DFT results

- Sc5PSe4 in #87, -0.8% uniaxial strain along [100]: r2SCAN-L density of electronic states g(E) within roughly 0.2 eV on either side of the Fermi level 0.510 states/eV per atom
- Ni2Pt2Co3Mn3 in #99: DFT-HSE06 (remark: doubtful: the cell isn't fully relaxed) density of electronic states g(E) within roughly 0.2 eV on either side of the Fermi level 0.264 states/eV per atom, spin polarization around the Fermi energy -11.11 %, highest spin moment of any atom 4.190 μ_B
- AgMnSc2 in #123: PBEsol+SOC density of electronic states g(E) within roughly 0.2 eV on either side of the Fermi level 0.935 states/eV per atom, highest spin moment of any atom 1.286 μ_B, maximum magnitude of the site-projected orbital moment 0.008 μ_B
- CoIrLaSi2 in #119: rMS-RPBEl density of electronic states g(E) within roughly 0.2 eV on either side of the Fermi level 0.396 states/eV per atom
- TaSi2 in Cmcm: DFT-r2SCAN density of electronic states g(E) within roughly 0.2 eV on either side of the Fermi level 0.368 states/eV per atom
- IrAg2Cl6 in #148: HSE06+D3(BJ) density of electronic states g(E) within roughly 0.2 eV on either side of the Fermi level 0.581 states/eV per atom
- PtCo4Nb in #216: DFT-HSE06 density of electronic states g(E) within roughly 0.2 eV on either side of the Fermi level 0.297 states/eV per atom, spin polarization around the Fermi energy -33.13 %, highest spin moment of any atom 2.058 μ_B
- Ni2Pt3 in #2, spins alternating (100) planes: DFT-PBEsol density of electronic states g(E) within roughly 0.2 eV on either side of the Fermi level 2.132 states/eV per atom, highest spin moment of any atom 0.000 μ_B, ΔE relative to the ferromagnetic (FM) start 31.12 meV per Ni atom